{"formula": "interface of GaAs with In₀.₄₃₇₅Ga₀.₅₆₂₅As₀.₄₃₇₅P₀.₅₆₂₅ grown on GaAs(001)", "xc": "HSE06 with spin–orbit coupling", "electron barrier from the first layer into the second [eV]": -0.0405, "hole barrier from the first layer into the second [eV]": 0.176, "calculated first layer's gap [eV]": 1.30, "calculated second layer's gap [eV]": 1.44}
{"formula": "interface of CdSe₁₋ₓTeₓ (x = 0.625) with Zn₀.₁₈₇₅Cd₀.₈₁₂₅Se₀.₂₅Te₀.₇₅ grown on Cd₀.₅₆₂₅Mg₀.₄₃₇₅Te(001)", "xc": "HSE06 with spin–orbit coupling", "electron barrier from the first layer into the second [eV]": 0.129, "hole barrier from the first layer into the second [eV]": -0.0918, "calculated first layer's gap [eV]": 1.08, "calculated second layer's gap [eV]": 1.12}
{"formula": "GaP/GaAs0.3125P0.6875 on GaP(001)", "xc": "HSE06 with spin–orbit coupling", "electron barrier from the first layer into the second [eV]": -0.00948, "hole barrier from the first layer into the second [eV]": -0.270, "calculated first layer's gap [eV]": 2.22, "calculated second layer's gap [eV]": 1.94}
{"formula": "interface of β-AlGaO₃ with β-(AlₓGa₁₋ₓ)₂O₃ (x = 0.75) grown on β-Al₀.₅Ga₁.₅O₃(001)", "xc": "a dielectric-dependent hybrid with spin–orbit coupling", "electron barrier from the first layer into the second [eV]": 0.350, "calculated first layer's gap [eV]": 6.19, "calculated second layer's gap [eV]": 6.75}